| Formula | Symmetry | Functional | Shear modulus G [GPa] | Modulus of elasticity [GPa] |
|---|---|---|---|---|
| KNa2Y3Hg4 | P4/nmm, No. 129 | r2SCAN+rVV10 | 8 | 19 |
| Lu2(CN2)3 | R-3c, No. 167 | r2SCAN | 27 | 72 |
| NaLiSn2N2 | Pmc2_1, No. 26 | r2SCAN+rVV10 | 32 | 81 |
| TiMoTe4 | C2/m, No. 12 | r2SCAN+D4 | 16 | 40 |
| Ca2Zr3Ge4 | P41212 | r2SCAN | 53 | 134 |
| Cu5Zr12N18 | P-62m, No. 189 | PBEsol | 39 | 109 |
| Y4Ir3TaO14 | R-3m, No. 166 | r2SCAN | 101 | 261 |
| CaScGaO4 | Pnma, No. 62 | r2SCAN | 97 | 246 |